DFT results

r2SCAN meta-GGA run on ScGa2AlO6 in C2/m finished: hole effective mass mh* harmonically averaged over directions = 1.196 mₑ
HSE12s run on ordered W0.5Mo1.5Nb in Amm2 finished: calculated Eg = 0.00 eV
GGA-PBEsol run on TaNiCu2 in P4mm (remark: without LO-TO splitting) finished: highest-frequency Γ mode without LO–TO splitting = 255 cm⁻¹
r²SCAN+rVV10 run on Cs4Sn3PbSb4 in P3m1, (10-10) in-plane biaxial strain of -1.6% finished: calculated Eg (direct) = 0.523 eV
r2SCAN meta-GGA run on ordered Mg0.5Zn0.5O in P-3m1, P = 20 GPa finished: relative change in volume ΔV/V0 = -8.673 %
GFN1-xTB (tight binding) run on GaN in R3m, +0.8% biaxial strain in the (0001) plane finished: E(ε) − E(0) = 1.086 meV/atom, direction-averaged in-plane stress σip (positive for tension) = 1.666 GPa
r2SCAN meta-GGA run on La3Zn2Ga in P4/mmm finished: volume = 26.6 A^3/atom
r2SCAN meta-GGA run on Ti4N3 in Cmmm, uniaxial strain ∥ [010]: -2.25%, transverse dimensions constant finished: lowest ω_opt(Γ) (< 0 if imaginary) = 226.3 cm⁻¹